DFT results

an Al₂O₃ monolayer (α-In₂Se₃ prototype) (concerted switching at fixed lattice vectors, initial configuration with the CN = 4 metal below and the CN = 6 metal above, s the path length through all atomic coordinates) was studied in r2SCAN+rVV10 (remark: not checked against measurements), where its electrostatic potential step at s = 1.89 Å (vacuum above minus below) equals 0.00 V.